Computed values

ZrO2(001) (P42/nmc) on top of ZnGa2O4(100) (Fd-3m) / r2SCAN+rVV10 with HSE06 band edges / VBM of the film relative to the substrate: 0.03 eV / CBM of the film relative to the substrate: 1.30 eV
InGaSb2(100) (P-4m2) [zincblende (110)] on top of YBO3(100) (Cmcm) / r2SCAN+rVV10 with HSE06 band edges / VBM of the film relative to the substrate: 4.07 eV / CBM of the film relative to the substrate: -2.94 eV
CdS(110) (F-43m) on top of GaAs(110) (F-43m) / HSE / VBM of the film relative to the substrate: -1.42 eV
I41/amd ZrSiO4(110) on R-3m CsICl2(10-11) / r2SCAN+rVV10 with HSE06 band edges / VBM of the film relative to the substrate: -2.14 eV / CBM of the film relative to the substrate: 1.14 eV